Simulation summary

Q: What does r²SCAN on r²SCAN+rVV10 geometries give for one NH3 molecule in amorphous GeO2 (remark: not checked against measurements; a learned potential made the glass; in some cells a lower path may be missing, or one of the path's saddles is unconfirmed, so the barrier may be too low)?
A: The barrier to permeation (highest point of the easiest path through the glass, relative to the free gas, median over 5 cells) is 0.34 eV and the barrier to diffusion (highest point of the easiest path through the glass, relative to the lowest site, median over 5 cells) is 1.39 eV.

Task: estimate the r²SCAN ΔSCF on r²SCAN+rVV10 geometries result for an F atom (in F2S; bonded to S; F-S 1.54 Å) of reacted SF6 (split into F2S (on N) and 4 × F (on Si)) on pristine (0001) facet of β-phase Si<sub>3</sub>N<sub>4</sub> (surface coverage 0.67 nm⁻²) (remark: not checked against measurements; the surface is metastable, as it has a lower form; other products may be lower).
Answer: core-level F 1s binding-energy shift (relative to F bonded to S in gaseous SF6) -1.25 eV, initial-state part of the F 1s shift (relative to F bonded to S in gaseous SF6) 0.50 eV and final-state (screening) part of the F 1s shift (relative to F bonded to S in gaseous SF6) -1.75 eV

Q: What does DFT (r2SCAN) give for a Si dangling bond (backed by three Si) near the interface of HfSiO4 on Si(001) (0.5 Å into the Si from interface 2, the lower (001) face of Si against HfSiO4, total charge 0, reaction: Si-H + H′2 → Si-H′ + HH′) (remark: one path at one site in one model; only H's modes are counted; the same calculation in HSE06 missed its lab check)?
A: The zero-point correction to the forward barrier (with hydrogen) is -0.039 eV, the zero-point correction to the forward barrier (with deuterium) is -0.028 eV, the zero-point correction to the reverse barrier (with hydrogen) is -0.031 eV, the zero-point correction to the reverse barrier (with deuterium) is -0.022 eV, the zero-point correction to the reaction energy (with hydrogen) is -0.008 eV and the zero-point correction to the reaction energy (with deuterium) is -0.006 eV.

Task: estimate the DD-PBE0 on HSE06 geometries result for substitutional palladium on the hafnium site (Pd<sub>Hf</sub>) in monoclinic hafnia (charge -1, spin 1/2, about C1 symmetry, nucleus: O with 3 Hf at 2.14 to 2.29 Å and 1 Pd at 2.19 Å, 2.19 Å from the atom with the most spin).
Answer: isotropic ¹⁷O hyperfine coupling a -11.6 MHz, axial ¹⁷O hyperfine coupling b (A∥ = a + 2b) -2.52 MHz, quadrupole coupling eQVzz/h of ¹⁷O -3.27 MHz and net spin on the atom (in its Voronoi cell) 0.011 electrons

Task: estimate the harmonic transition-state theory on RPBE//rev-vdW-DF2 result for Ni(CO)<sub>4</sub>* → Ni(CO)<sub>3</sub>* + CO* on I-precovered (4.3 nm⁻²) Ni/Si-terminated NiSi(111) (slab area 1.16 × 10⁻¹⁴ cm² per cell) (remark: may be too fast, as any rise to the separated fragments isn't counted; the reactant is unbound in this method, so this means little).
Answer: log10 of the forward rate constant in s⁻¹ (200 °C) -11.9, log10 of the forward rate constant in s⁻¹ (300 °C) -8.3 and log10 of the forward rate constant in s⁻¹ (400 °C) -5.7

Task: estimate the DFT (r2SCAN) result for VAl3 [I4/mmm] (D022 structure, in tension along [110], other stresses relaxed).
Answer: lowest phonon frequency (over a small supercell's wavevectors without the translations, negative if imaginary, at 15% tensile strain) 3.04 THz

Task: estimate the optB88-vdW//rev-vdW-DF2 result for the reaction Ta(cyclo[CCHCHCHCH])(Cp)* → Ta(Cp)* + cyclo[CCHCHCHCH]* on N-terminated ε-TaN(10-11) (remark: the same calculation in rev-vdW-DF2 missed its lab check; an adsorbate's ring lies on the surface, and has nearly left its metal; a much lower path may exist).
Answer: activation barrier from the adsorbed reactant 1.57 eV

Q: What does r²SCAN-D4/SMD//B3LYP-D4 with no outer waters give for the aqueous equilibrium [SiO2(OH)2]²⁻ + C7H6O3 ⇌ [SiO(C7H4O3)(OH)2]²⁻ + H2O (ligand, in any protonation state: salicylate) (remark: not checked against measurements, and ωB97M-V/SMD's mean absolute error on binding constants is 9.3 log units)?
A: The log10 of the equilibrium constant at 25 °C is 12.2.

Task: estimate the harmonic transition-state theory on r²SCAN+rVV10//rev-vdW-DF2 result for Si<sub>2</sub>H<sub>6</sub>(ads) → SiH<sub>3</sub>SiH<sub>2</sub>(ads) + H(ads) on NbSi<sub>2</sub>(10-12) (Si termination, I precoverage 5.2 nm⁻²) (slab area 1.53 × 10⁻¹⁴ cm² per cell) (remark: the same calculation in rev-vdW-DF2 missed its lab check on clean surfaces' barriers; the layer rearranges into a higher form than its reference, and a lower one may exist; any barrier to entering the layer is left out; no saddle, as the path falls straight to the products).
Answer: log10 of the reaction probability per collision from the gas (300 °C, if the layer doesn't block it) -0.4

Q: What does ωB97M-V//r²SCAN+rVV10 give for BF<sub>3</sub> adsorbed on α-cristobalite SiO<sub>2</sub>(101) with 4.9 F per nm² (not dissociated, surface concentration 0.61E14 cm-2) (remark: not checked against measurements)?
A: The adsorption energy (negative if bound) is -0.26 eV.

Task: estimate the ωB97X-D3(BJ) result for gaseous Hf(GeH3)(NMe2)3 (name: tris(dimethylamido)(germyl)hafnium).
Answer: Hirshfeld charge on the Hf atom 0.60 e, Hirshfeld charge on the germyl ligand -0.26 e and Hirshfeld charge on each dimethylamido ligand -0.11 e

Task: estimate the finite-field PBEsol result for those unreacted O-H bonds that were held in place (1 per cell) around the step O-H* + MoO2Cl2 → O-MoO2Cl* + HCl on Ge(100)-2×1 saturated with one OH and one H per dimer (OH groups aligned on one side of the row) (computational cell 1.3 nm² in area) (remark: not checked against measurements; each bond is taken as a local mode).
Answer: summed infrared intensity of their stretches (before the step, field normal to the surface) 14 km/mol

Task: estimate the HSE06 on r²SCAN+rVV10 geometries result for wurtzite GaN co-doped with Mg (16.7% of cation sites) and Hf (16.7% of cation sites) ((0001) film, ε<sub>xx</sub> = ε<sub>yy</sub> = -2%, single SQS cell (Ga<sub>32</sub>Mg<sub>8</sub>Hf<sub>8</sub>N<sub>48</sub>), lowest unconstrained switching pathway found, 48 f.u. switched).
Answer: computed band gap (at the transition state) 2.81 eV

Task: estimate the DFT (r2SCAN) result for hydrogen in an interstitial position (H<sub>i</sub>) in cubic scandia (N↑ − N↓ equivalent to 1 μB at q = 0 and 0 μB at q = -1) (remark: one charge is never the lowest (negative U); such energies were too low in their lab check).
Answer: vertical emission energy if radiative (electron capture at charge 0) 1.43 eV, vertical photoionization energy (electron release from charge -1) 4.15 eV, vertical emission energy if radiative (hole capture at charge -1) 0.29 eV and vertical photoionization energy (hole release from charge 0) 3.01 eV

Q: What does rev-vdW-DF2 give for the reaction HfCp(NH)Cl* → HfCpCl* + NH* on Hf/N-terminated HfN(100) (remark: this method missed its lab check)?
A: The activation barrier from the adsorbed reactant is 2.15 eV.

Task: estimate the HSE06 ΔSCF on r²SCAN+rVV10 geometries result for a surface Si atom (bonded to 3 Ge, and to Mg of the adsorbate; 0.1 Å above the adsorbate-free surface's top heavy atom) beside the adsorbed product of the step Si-H* + MgCp2 → Si-Mg(C5H5)* + CpH on hydrogen-passivated Si<sub>0.5</sub>Ge<sub>0.5</sub>(100)-2×1 surface (one H on each dimer atom) (surface coverage 0.82 nm⁻²) (remark: its lab check passed, but had no case like this; one random arrangement of the alloy; the product may have lower forms).
Answer: core-level Si 2p3/2 binding energy (from the vacuum level of the adsorbate-free surface, calibrated to one measured line) 103.71 eV and core-level Si 2p3/2 binding-energy shift (relative to the substrate's own line) -0.29 eV

Q: What does HSE06-D3//r²SCAN+rVV10 give for MoCl<sub>5</sub>-adsorbed hydroxylated bixbyite Y<sub>2</sub>O<sub>3</sub> (111) surface, 3.1 bridging OH groups/nm² (coverage 0.52 per nm², reacted: split into MoOCl4 (with O from the surface, on Y) and Cl (on Y), 1 Mo-Cl bond opened) (remark: not checked against measurements; other products may be lower)?
A: The reactive adsorption energy from the gas (negative if exothermic) is -4.98 eV.

Task: estimate the hybrid DFT (HSE06) result for interstitial O in amorphous In-Ga oxide (In:Ga = 1:5) (at a site where it rests at charge 0 as a peroxide ion, with O bonded to Ga at 1.87 Å, Ga at 2.12 Å, and O bonded to Ga at 1.89 Å, Fermi level at the conduction band minimum, against ½O2) (remark: a learned potential made the glass; not checked against measurements, and a related check on crystals missed; one site in one model; includes a lasting rearrangement of the glass).
Answer: formation energy (charge -2) -1.90 eV

Task: estimate the hybrid DFT (HSE06) result for an N atom (bonded to 4 Ga at 1.91 to 1.97 Å; 2.4 Å from the defect's centre; 4.3 Å into the GaN from the interface at the Ga face (0001) of GaN) at interstitial H (charge -1; 2.9 Å into the GaN from the interface at the Ga face (0001) of GaN) in a stack of pseudomorphic Al0.25Ga0.75N on GaN(0001) (remark: one small model of the interface; the alloy is an ordered stand-in).
Answer: intrinsic-atomic-orbital (IAO) charge of N (ground state) -0.87 e

Task: estimate the rev-vdW-DF2 result for As substituting for one Zr atom at a depth of 4.3 Å in Si-terminated ZrSi<sub>2</sub>(021) (in the c < a < b setting) (remark: this method missed its lab check on pure metals).
Answer: substitution energy (As taken from gaseous AsH3 minus 3/2 H2, Zr returned to solid Zr) 3.60 eV

Q: What does r²SCAN on HSE06 geometries give for substitutional sulfur on the nitrogen site next to a vacant gallium site (S<sub>N</sub>–Va<sub>Ga</sub>) in wurtzite gallium nitride (charge state -1, total spin 1/2, approximate point group C1)?
A: The net spin on all the Ga atoms is -0.01 electrons, the net spin on all the N atoms is 0.99 electrons and the net spin on all the S atoms is 0.02 electrons.

Task: estimate the r²SCAN-D4//ωB97X-D3(BJ) result for the gas-phase DEA channel yielding tBu⁻ and NbCl<sub>4</sub> from Nb(tBu)Cl<sub>4</sub> (remark: not checked against measurements).
Answer: thermochemical threshold energy at 0 K 1.35 eV

Task: estimate the DD-PBE0 on HSE06 geometries result for substitutional chromium on the gallium site (Cr<sub>Ga</sub>) in zinc-blende gallium phosphide (charge 0, spin 3/2, about C3v symmetry, nucleus: P with 4 Ga at 2.35 to 2.36 Å, 5.9 Å from the atom with the most spin, mean of 3 alike).
Answer: net spin on the atom (in its Voronoi cell) 0.004 electrons

Task: estimate the r²SCAN+rVV10 result for monoclinic HfO<sub>2</sub> (P21/c) alloyed with Ba and Nb at 6.25% and 12.5% of the metal sites, respectively (stress-free, Hf<sub>26</sub>Nb<sub>4</sub>Ba<sub>2</sub>O<sub>64</sub> SQS supercell, one configuration).
Answer: mean static permittivity (at fixed strain) 20.4, lowest principal static permittivity (at fixed strain) 16.2, middle principal static permittivity (at fixed strain) 21.9 and highest principal static permittivity (at fixed strain) 23.2